Simulation summary

monoclinic In₂GaAlN₄ in Cm, No. 8, ε = +1.5% along [100], all other strain components zero by GFN1-xTB (tight binding) → ΔE vs. the undeformed cell 1.559 meV atom⁻¹, uniaxial stress (tension positive) 2.163 GPa
tetragonal Si₂GeSn in P4̄m2, No. 115, -1.2% biaxial strain parallel to (001) by PET-OMat-S (machine-learned potential) → ΔE vs. the undeformed cell 2.389 meV atom⁻¹, avg. in-plane stress (+ = tension) -1.301 GPa